Simulation summary

PdNi3Ge2 (space group P4mm, No. 99) by PET-OMat-S (machine-learned potential) -> polycrystalline shear modulus in the Voigt-Reuss-Hill approximation 32.33 GPa, VRH Young's modulus 90.94 GPa, elastic stiffness coefficient c11 185.1 GPa, elastic stiffness coefficient c12 159.3 GPa, elastic stiffness coefficient c13 124.9 GPa, elastic stiffness coefficient c33 282.2 GPa